First-principles data

When La2Zn7Sn (No. 115) is calculated with r2SCAN meta-GGA, the reflectance at 450 nm is 55 %, the reflectance at 550 nm is 56 %, the reflectance at 633 nm is 56 % and the reflectance at 650 nm is 56 %.
We ran r2SCAN meta-GGA on Ca8Mg2Sn (No. 71) and found that its reflectance at 450 nm is 49 %, its reflectance at 550 nm is 53 %, its reflectance at 633 nm is 59 % and its reflectance at 650 nm is 60 %.